Q: What does r2SCAN+D3(BJ) give for monoclinic Tl3Al3Se5Te (Cm, #8)?
A: The mean separation ⟨d⟩ between aluminum and its 4 closest neighbors is 2.506 Å.

Q: What does LDA give for trigonal PtCu5 (P-3m1, #164)?
A: The density of states N(E) averaged over approximately E_F ± 0.2 eV is 0.329 states/eV per atom.

Q: What does PBE+D3(BJ) give for silicon at the aluminum position (Si_{Al}) (5-fold site) in tetragonal LaAgAl3 (I4mm, #107) (1 in 27)?
A: The density of states N(E) averaged over approximately E_F ± 0.4 eV is 0.312 states/eV per atom.

Q: What does r2SCAN give for the (010) surface of PtSeTe (Cm) (3.9 Å film)?
A: The electron work function is 4.56 eV.

Task: estimate the EAM (force field) result for the (100) surface of AgAl3 (C2/m) (4.8 Å film).
Answer: E_surf 0.97 J m-2

Task: estimate the PET-OMAD-S (machine-learned potential) result for sulfur at the nitrogen position (S_{N}) (next to 2 Mo and 4 Ti) in monoclinic Ti4MoN5 (C2/m, #12) (1 in 15).
Answer: energy of substitution 1.97 eV

Q: What does PBEsol give for N substituting for O (6-fold site) in Sr2ZrSnO6 (I4/m) (8.33% N)?
A: The total spin magnetic moment of the cell is 1.001 Bohr magnetons and the maximum site-projected spin moment is 0.485 Bohr magnetons.

Task: estimate the r2SCAN result for the (0001) facet of trigonal SnO2 (P3121, #152) (6.4 Å film).
Answer: E_vac − E_VBM 8.10 eV
As measured, SnO2 (P42/mnm) has an ionisation energy of 7.9 eV (valence band maximum relative to vacuum).

Q: What does PBEsol give for orthorhombic Co3Ag (Pmmn, #59)?
A: The volume is 12.1 Å³ per atom.

Q: What does PBEsol give for germanium at the aluminum position (Ge_{Al}) (6-fold site) in monoclinic InGaAl2O6 (Cm, #8) (1 in 6)?
A: The cell length a is 12.45 Å, the unit cell dimension b is 3.098 Å, the c-axis length is 5.898 Å, the average distance from the impurity site to the 6 nearest atoms is 2.060 Å and the atomic volume change ΔΩ/Ω_0 is 2.361 %.

Q: What does MACE-MPA-0 (machine-learned potential) give for germanium at the nitrogen position (Ge_{N}) (site 3 of 4) in trigonal ordered Ga0.75Al0.25N (P3m1, #156) (1 in 16)?
A: The energy of substitution is 5.06 eV.

Q: What does r2SCAN+D4 give for the (11-20) surface of In2PAs (R3m) (4.2 Å film)?
A: The E_vac − E_CBM is 3.52 eV.

Task: estimate the HSE06 result for the (11-20) facet of lithium niobite (LiNbO2) (4.3 Å film).
Answer: calculated direct band gap 0.692 eV

Q: What does rVV10 give for the (001) surface of rock-salt ZrN (Fm-3m) (11.4 Å film)?
A: The electron work function is 2.57 eV.
Experiment gives ZrN (Fm-3m) a work function of 3.9 eV.

Q: What does MACE-MPA-0 (machine-learned potential) give for a neutral S-on-Se antisite in PbCdSSe (R3m) (28-atom cell, from the pure elements) (remark: doubtful: it includes the strain energy of another functional's geometry)?
A: The formation enthalpy is -0.05 eV.

Task: estimate the PET-OMAD-S (machine-learned potential) result for orthorhombic HfTiN (Cmmm, #65).
Answer: volume 13.5 Å³ per atom

Task: estimate the PW91 result for the (001) surface of Mo2Fe (Fmmm) (6.4 Å film) (remark: doubtful: it includes the strain energy of another functional's geometry).
Answer: E_surf 3.01 J m-2

Q: What does PBEsol give for cubic ordered Ta0.25Nb0.75 (Fm-3m, #225)?
A: The density is 10.87 g/cm³, the average distance from each atom to its closest neighbor is 2.836 Å, the cell length a is 6.549 Å, the mean separation ⟨d⟩ between niobium and its 8 closest neighbors is 2.836 Å and the mean separation ⟨d⟩ between tantalum and its 8 closest neighbors is 2.836 Å.

Task: estimate the PBE result for nitrogen at the oxygen position (N_{O}) in ferroelectric LiTaO3 (R3c, #161) (16.7% N).
Answer: total spin magnetic moment of the cell 1 Bohr magnetons and maximum site-projected spin moment 0.268 Bohr magnetons

Q: What does rev-vdW-DF2 give for a 2D form of monoclinic ordered Sn0.5Ge0.5Se (P21/m, #11) (2 layers)?
A: The E_vac − E_VBM is 4.87 eV.

Q: What does HSEsol give for rhombohedral Sb2Te3 (R-3m)?
A: The calculated band gap is 0.31 eV.
Experimentally, it has a band gap of 0.3 eV (rhombohedral).

Q: What does PBE+D3(BJ) give for a 2D form of monoclinic Hf3S2Se2Te2 (C2/m, #12) (1 layer)?
A: The calculated band gap is 0.00 eV.

Task: estimate the WC result for the (0 0 1) facet of orthorhombic Ta2NbSi6 (C222, #21) (13.1 Å film).
Answer: electron work function 4.25 eV

Task: estimate the BLYP result for Sb substituting for Te (next to 2 Mo and 1 W) in a sheet of WMoTe4 (1 in 24).
Answer: calculated widest DOS gap near the Fermi level E_F 0.990 eV and calculated highest occupied to lowest unoccupied eigenvalue gap 0.000 eV

Task: estimate the PET-MAD-S 1.6 (machine-learned potential) result for hafnium at the zirconium position (Hf_{Zr}) in cubic Zr3TaC4 (Pm-3m, #221) (1 in 12).
Answer: energy of substitution -0.20 eV

Q: What does r2SCAN give for the (0 0 1) facet of orthorhombic PtSi (9.0 Å film)?
A: The electron work function is 4.92 eV.
Experiment gives PtSi (Pnma) a work function of 5.4 eV (approximate mid-value of reported values).

Task: estimate the PBE+D4 result for monoclinic BiSb3S4Br4 (Pm, #6).
Answer: hole conductivity effective mass (directional harmonic mean) 0.754 mₑ

Q: What does PBEsol give for monoclinic NiPdGeSi (Pm, #6)?
A: The density is 7.932 g/cm³, the average distance from each atom to its closest neighbor is 2.370 Å, the cell length a is 5.446 Å, the unit cell dimension b is 3.454 Å, the c-axis length is 5.917 Å and the ∠(a, c) of the conventional cell is 90.30 degrees.

Q: What does LDA give for phosphorus at the oxygen position (P_{O}) (6-fold site) in tetragonal perovskite SrHfO3 (1 in 18) (remark: doubtful: it includes the strain energy of another functional's geometry)?
A: The energy of substitution is 8.38 eV.

Task: estimate the PBE result for the (1 1 0) facet of alpha-WP2 (11.6 Å film).
Answer: density of states N(E) averaged over approximately E_F ± 0.2 eV 0.462 states/eV per atom

Task: estimate the PBEsol result for the (1 0 0) facet of tetragonal ordered CdSe0.4Te0.6 (I-4m2, #119) (6.7 Å film).
Answer: E_vac − E_VBM 5.29 eV

Q: What does CHGNet 0.3.0 (machine-learned potential) give for the (11-20) facet of rhombohedral Ca2N (R-3m, #166) (5.3 Å film)?
A: The E_surf is 0.60 J m-2.